Calculated properties

AlGaP2 [No. 156] | RPBE | volume per atom: 21 A^3/atom
Zn6SeTe5 [P-3m1] | DFT (PBEsol) | volume per atom: 22 A^3/atom
MgMn4S6 [No. 148] | DFT (PBEsol) | volume per atom: 15 A^3/atom
GaBNP [No. 156] | r2SCAN meta-GGA | volume per atom: 12 A^3/atom